Calculated properties

Gd-doped, O-deficient tetragonal ZrO2 (P42/nmc) with Gd on 12.5% of cation sites and compensating vacancies on 3.12% of O sites, stress-free, one quasi-random Zr28Gd4O62 cell by r2SCAN+rVV10 (remark: this method missed its lab check; the cell is held, and may deform if free) → ⟨ε^S⟩, static relative permittivity 36.3, lowest principal clamped static permittivity ε^S 28.9, intermediate principal value of the clamped static dielectric tensor 35.1, maximum principal static dielectric constant, strain-clamped 44.8
bare (111) face of copper, reaction [C4H10O3P]* + MoO2Cl2 → Cl* + [C4H10O3P]MoO2Cl* at a full inhibitor layer of butylphosphonic acid (bound by BuPO3H2 → PC4H10O3* + ½ H2; 5.4 per nm²), less one molecule per cell,, 1.48 nm² cell, gas at 10 Pa by transition-state theory on optB88-vdW//r2SCAN+rVV10 (remark: not checked against measurements; from a constrained structure, not a true saddle; the reference layer relaxed to a lower form; the top may be a constrained point on the way into the layer; with estimated vibrations) → Arrhenius parameter Ea for the rate constant from the adsorbed state at 400 °C 0.53 eV, log10 of the first-order rate constant for reaction of the adsorbed species, in s⁻¹, at 400 °C 8.2, log10 of the reverse rate constant in s⁻¹ at 400 °C 5.9, log10(forward TOF / s⁻¹) at 400 °C, without the back reaction -1.2
Sn(NMe2)4 adsorbed on fluorinated β-Ga2O3(010), with 2.9 terminal F and 8.7 bridging F per nm², coverage 0.73 per nm², intact by rev-vdW-DF2//r2SCAN+rVV10 (remark: not checked against measurements; the surface is metastable, as it has a lower form) → adsorption energy (negative if bound) -3.34 eV
splitting of adsorbed CH3C into adsorbed CH2C and one hydrogen adatom on the silicon-terminated (210) face of TiSi (axis lengths b < c < a) by RPBE//rev-vdW-DF2 (remark: not checked against measurements) → reaction energy for separately adsorbed reactants and products 0.40 eV
gas-phase dissociative ionization e⁻ + BMe2(OSiMe3) → BMe(OSiMe3)⁺ + CH3 + 2 e⁻ by PBE0-D3(BJ)//ωB97X-D3(BJ) (remark: not checked against measurements) → 0 K thermochemical limit for the reaction 9.30 eV
gas-phase reaction VI3 → VI2 + I by a collision-limit estimate on r2SCAN-D4//PBE0-D3(BJ) (remark: not checked against measurements) → log10 of the upper limit to the high-pressure-limit rate constant (s⁻¹) at 200 °C -9.0, log10 of the upper limit to the high-pressure-limit rate constant (s⁻¹) at 300 °C -4.7, log10 of the upper limit to the high-pressure-limit rate constant (s⁻¹) at 400 °C -1.6
monoclinic HfO2, In dopant on a Hf site, net spin 1 μB at charge 0 and 0 μB at charge -1 by DFT-r2SCAN (remark: the same atoms are lower as another defect; depends on the cell's size; the host also self-traps holes; from an extrapolated curve; such barriers missed their lab check, and real ones can be far lower) → classical hole capture barrier at charge -1 from the configuration coordinate diagram 0.04 eV, Eb (Marcus), hole capture, q = -1 0.04 eV
(21-31) twin boundary in WC-type MoP by RPBE (remark: not checked against measurements) → GBE (grain boundary energy) 1.418 J/m2
Mo(110) (clean surface), ordered monolayer of the phosphonic acid C11H25O3P (R-PO(OH)2 → RPO3H* + ½ H2, R = undecyl) by rev-vdW-DF2 (remark: this kind of calculation missed its lab check) → packing density with the lowest energy per molecule among 3.58, 4.09 and 4.77 4.77 molecules/nm²
bare (0001) face of ruthenium, reaction Ru(chd)(CO)3 → C9H7O3Ru* + H* (by C-H scission; Ru(chd)(CO)3 = tricarbonyl(1,3-cyclohexadiene)ruthenium) at a full inhibitor layer of 3-hexyne (bound by hexyne → C6H9* + ½ H2; 3.2 per nm²), less one molecule per cell,, 1.57 nm² cell, gas at 10 Pa by transition-state theory on r2SCAN+rVV10 (remark: not checked against measurements; with estimated vibrations) → log10(A / s⁻¹) for the reaction from the adsorbed state at 250 °C 10.2, log10 of the first-order rate constant for reaction of the adsorbed species, in s⁻¹, at 250 °C -0.6
interstitial H in amorphous In-Zn oxide (In:Zn = 1:3), charge -1, with H bonded to Zn at 1.66 Å, In at 2.03 Å, and 2.51 Å from the nearest O by DFT-r2SCAN (remark: a learned potential made the glass; this method's wavenumbers just missed their lab check) → ω_max of H (harmonic) 1515 cm-1, Bader charge on H -0.45 e
HfZrO4 (space group P21), Cr on Hf's site, an ordered alloy by DD-RSH-CAM (remark: this method missed its lab check on levels) → photoluminescence linewidth at 300 K for recombination of a valence-band hole with the defect in charge state -2 0.80 eV